When the band of the Si-O stretch of OH bonded to Si (mixed with the bend of OH bonded to Si; motion of the slab's own bonds; the lower in wavenumber of 2 such; 2 modes per cell) at the reacting site after the step Hf-O-H* + HfCl4 → Hf-O-HfCl3* + HCl (earlier: HfCl4 binds at O-H and loses Cl as HCl, then H2O replaces the grafted group's Cl with OH, releasing HCl (three times)) on hydroxylated (101) face of α-cristobalite SiO2 with 4.9 OH nm⁻² present as single silanols (lateral cell size 1.6 nm²) is calculated with PBEsol (remark: the product may have lower forms), the average length of the stretching bonds is 1.635 Å.